Y2ZnS4 in Pnma, Al on Zn's site | hybrid DFT (HSE06) | donor level (1+/0) above Ev 3.33 eV | donor level (1+/0) below Ec 0.06 eV
Y3LuO6 in No. 5, N-for-O substitution, site 4c at 0.14 0.38 0.26 | r2SCAN with HSE06 band edges (remark: further charges may be stable) | triple donor level (3+/2+) above Ev 1.09 eV | triple donor level (3+/2+) below Ec 4.50 eV | transition level (2+/0) above Ev 1.58 eV | transition level (2+/0) below Ec 4.01 eV | acceptor level (0/1-) above Ev 2.41 eV | acceptor level (0/1-) below Ec 3.18 eV
Y2SrSi3O10 in No. 2, Al-for-Si substitution, site 2i at 0.17 0.86 0.33 | hybrid DFT (HSE06) (remark: further charges may be stable) | acceptor level (0/1-) above Ev 0.71 eV | acceptor level (0/1-) below Ec 6.11 eV
In4AsP3 in P-43m, C on P's site | r2SCAN+rVV10 with HSE06 band edges | acceptor level (0/1-) above Ev 0.04 eV | acceptor level (0/1-) below Ec 1.10 eV
La3ZnGaSe7 in P63, Ga on Zn's site | r2SCAN+rVV10 with HSE06 band edges | donor level (1+/0) above Ev 1.05 eV | donor level (1+/0) below Ec 1.40 eV | acceptor level (0/1-) above Ev 1.31 eV | acceptor level (0/1-) below Ec 1.14 eV
SnB4O7 in Pmn21, Be on B's site, site 4b at 0.25 0.82 0.91 | r2SCAN with HSE06 band edges (remark: further charges may be stable) | acceptor level (0/1-) above Ev 1.01 eV | acceptor level (0/1-) below Ec 3.78 eV
BaAl2O(BO3)2 in R32, interstitial H | r2SCAN with HSE06 band edges | transition level (1+/1-) above Ev 3.88 eV | transition level (1+/1-) below Ec 2.51 eV
hafnium oxysulfide in No. 198, O vacancy | r2SCAN with HSE06 band edges (remark: further charges may be stable) | double donor level (2+/1+) above Ev 1.89 eV | double donor level (2+/1+) below Ec 2.12 eV | donor level (1+/0) above Ev 2.39 eV | donor level (1+/0) below Ec 1.62 eV
ferroelectric LiNbO3 in R3c, Cr on Li's site | DD-RSH-CAM (remark: further charges may be stable) | transition level (4+/3+) above Ev 1.37 eV | transition level (4+/3+) below Ec 4.84 eV | triple donor level (3+/2+) above Ev 1.61 eV | triple donor level (3+/2+) below Ec 4.60 eV | double donor level (2+/1+) above Ev 5.12 eV | double donor level (2+/1+) below Ec 1.08 eV
In2BaO4 in No. 11, antisite In on the Ba sublattice | r2SCAN with HSE06 band edges (remark: further charges may be stable) | transition level (1+/1-) above Ev 2.66 eV | transition level (1+/1-) below Ec 1.04 eV
monoclinic hafnium oxide, Cu–S complex (Cu_{i}–S_{O}) | PBE0 (remark: the host may rearrange around S_O–Cu_i(+8); S_O–Cu_i(+8) may not be converged; S_O–Cu_i(+7) may not be converged; the host may rearrange around S_O–Cu_i(+7); a level of S_O–Cu_i may be missing) | transition level (8+/7+) above Ev 0.91 eV
lead uranate in No. 57, Fe-for-U substitution | hybrid DFT (HSE06) | double acceptor level (1-/2-) above Ev 0.36 eV | double acceptor level (1-/2-) below Ec 2.78 eV | triple acceptor level (2-/3-) above Ev 0.71 eV | triple acceptor level (2-/3-) below Ec 2.42 eV | transition level (3-/4-) above Ev 2.63 eV | transition level (3-/4-) below Ec 0.51 eV
ordered In0.25Al0.75N in No. 8, C-for-N substitution, site 2a at 0.69 0 0.69 | r2SCAN with HSE06 band edges | donor level (1+/0) above Ev 0.49 eV | donor level (1+/0) below Ec 3.01 eV | acceptor level (0/1-) above Ev 1.25 eV | acceptor level (0/1-) below Ec 2.26 eV
ordered BeSe0.5S0.5 in No. 122, F-for-Se substitution | hybrid DFT (HSE06) | donor level (1+/0) above Ev 3.10 eV | donor level (1+/0) below Ec 0.59 eV | acceptor level (0/1-) above Ev 3.19 eV | acceptor level (0/1-) below Ec 0.51 eV
thorium oxyselenide in No. 129, Y-for-Th substitution | r2SCAN with HSE06 band edges | acceptor level (0/1-) above Ev 0.01 eV | acceptor level (0/1-) below Ec 1.60 eV
orthorhombic perovskite GaYO3, Cl-for-O substitution, site 8d at 0.2 0.55 0.7 | hybrid DFT (HSE06) (remark: further charges may be stable) | donor level (1+/0) above Ev 5.80 eV | donor level (1+/0) below Ec 0.02 eV
wurtzite AlN in P63mc, Si on Al's site next to Si on Al's site | PBE0 (remark: at or just beyond a band edge in HSE06) | transition level (0/2-) above Ev 6.07 eV | transition level (0/2-) below Ec 0.25 eV
wurtzite aluminum antimonide, Sb vacancy | r2SCAN+rVV10 with HSE06 band edges (remark: further charges may be stable) | transition level (1+/1-) above Ev 0.57 eV | transition level (1+/1-) below Ec 1.07 eV | transition level (1-/3-) above Ev 1.00 eV | transition level (1-/3-) below Ec 0.64 eV
Ta2Pd3Se8 in Pbam, Mo on Ta's site | hybrid DFT (HSE06) | donor level (1+/0) above Ev 0.64 eV | donor level (1+/0) below Ec 0.60 eV
Ca4As3 in No. 55, Te-for-As substitution, site 4g at 0.14 0.86 0 | hybrid DFT (HSE06) (remark: further charges may be stable) | donor level (1+/0) above Ev 1.04 eV | donor level (1+/0) below Ec 0.08 eV
wadsleyite (Mg2SiO4) in Imma, interstitial H | r2SCAN with HSE06 band edges | transition level (1+/1-) above Ev 4.62 eV | transition level (1+/1-) below Ec 2.01 eV
AuAsO4 in C2/c, F on O's site, site 8f at 0.02 0.23 0.07 | r2SCAN with HSE06 band edges | donor level (1+/0) above Ev 1.92 eV | donor level (1+/0) below Ec 1.80 eV | acceptor level (0/1-) above Ev 2.76 eV | acceptor level (0/1-) below Ec 0.96 eV
burpalite (ZrCaNa2Si2O7F2), O vacancy, site 4e at 0.13 0.52 0.23 | DD-RSH-CAM (remark: further charges may be stable) | transition level (2+/0) above Ev 5.61 eV | transition level (2+/0) below Ec 3.87 eV
stannite SnCdAg2S4, Ag vacancy | hybrid DFT (HSE06) | acceptor level (0/1-) above Ev 0.09 eV | acceptor level (0/1-) below Ec 1.22 eV
CaSr2P2 in No. 72, P interstitial | hybrid DFT (HSE06) | transition level (1+/1-) above Ev 0.68 eV | transition level (1+/1-) below Ec 1.28 eV
ScTiSbO6 in P-31c, Mg on Sc's site | hybrid DFT (HSE06) | acceptor level (0/1-) above Ev 0.72 eV | acceptor level (0/1-) below Ec 3.72 eV
beta-Ga2O3 in C2/m, Cl on O's site next to S on O's site | DFT (r2SCAN) | transition level (3+/1+) above Ev 0.42 eV
barium orthogermanate in No. 14, Sb-for-Ge substitution | DD-RSH-CAM | transition level (1+/1-) above Ev 4.92 eV | transition level (1+/1-) below Ec 2.64 eV | double acceptor level (1-/2-) above Ev 6.51 eV | double acceptor level (1-/2-) below Ec 1.05 eV | triple acceptor level (2-/3-) above Ev 6.58 eV | triple acceptor level (2-/3-) below Ec 0.98 eV
As2SeS2 in P21/c, S on As's site, site 4e at 0.05 0.13 0.28 | hybrid DFT (HSE06) (remark: further charges may be stable) | transition level (1+/1-) above Ev 1.02 eV | transition level (1+/1-) below Ec 0.77 eV
ThCuTlSe3 in No. 63, antisite Tl on the Cu sublattice | hybrid DFT (HSE06) (remark: further charges may be stable) | transition level (2+/0) above Ev 0.83 eV | transition level (2+/0) below Ec 1.43 eV | transition level (0/2-) above Ev 1.94 eV | transition level (0/2-) below Ec 0.32 eV
IrRhHf2As2 in No. 6, As vacancy, site 1b at 0.62 0.5 0.38 | r2SCAN with HSE06 band edges | donor level (1+/0) above Ev 0.45 eV | donor level (1+/0) below Ec 0.11 eV
SnMgAg2S4 in No. 111, N-for-S substitution | r2SCAN with HSE06 band edges | acceptor level (0/1-) above Ev 0.90 eV | acceptor level (0/1-) below Ec 0.70 eV